Computed values

* Ni2AuF6 in P21/c, #14: r²SCAN+U cell volume per atom 12.5 Å³/atom
* AlRhS3 in R3c: r²SCAN+rVV10 cell volume per atom 16.6 Å³/atom